We ran r2SCAN on rhombohedral Li₂MgSnCl₆ [#146] and found that its NN Li–Cl separation is 2.46 Å, its NN Mg–Cl separation is 2.52 Å and its NN Sn–Cl separation is 2.80 Å.
When orthorhombic CuHgSeCl [#55] is calculated with r2SCAN, the NN Cu–Cl separation is 2.23 Å, the NN Cu–Se separation is 2.35 Å and the NN Hg–Se separation is 2.53 Å.
When cubic Rb₄CoH₆ [#229] is calculated with r2SCAN, the NN Co–H separation is 1.57 Å and the NN Rb–H separation is 2.90 Å.
We ran r2SCAN on monoclinic TiPd₂Cu₂ [#12] and found that its shortest Cu–Cu bond length is 2.60 Å and its NN Ti–Pd separation is 2.60 Å.
When triclinic La₇Nb₃W₄O₃₀ [#2] is calculated with r2SCAN, the NN W–O separation is 1.79 Å, the NN Nb–O separation is 1.85 Å and the NN La–O separation is 2.40 Å.
When tetragonal Ba₂Pd₄ZnSb₃ [#115] is calculated with r2SCAN, the NN Pd–Sb separation is 2.66 Å, the NN Pd–Zn separation is 2.66 Å and the NN Ba–Pd separation is 3.54 Å.
When orthorhombic Ti₄CBi₂ [#55] is calculated with r2SCAN, the NN Ti–C separation is 2.03 Å and the NN Ti–Bi separation is 2.82 Å.
When La4AgAl3 [P4/mmm] is calculated with r2SCAN, the NN La–Al separation is 3.25 Å and the NN La–Ag separation is 3.34 Å.